DFT results

* Au₂Pd₈P in Immm, orthorhombic: r²SCAN plasma energy 3.92 eV, r.m.s. Fermi speed 4.93 ×10⁵ m/s, ρ·λ 16.9 ×10⁻¹⁶ Ω m², minimum unscreened plasma frequency 3.24 eV, maximum plasma energy ħω_p 4.26 eV, electrical resistivity times electron mean free path (ρ·λ) for transport along the best axis 15.0 ×10⁻¹⁶ Ω m²
* Ta₂BP in P6₃/mmc, hexagonal: r²SCAN plasma energy 3.29 eV, r.m.s. Fermi speed 5.28 ×10⁵ m/s, ρ·λ 25.7 ×10⁻¹⁶ Ω m², minimum unscreened plasma frequency 3.00 eV, maximum plasma energy ħω_p 3.78 eV, electrical resistivity times electron mean free path (ρ·λ) for transport along the best axis 23.5 ×10⁻¹⁶ Ω m²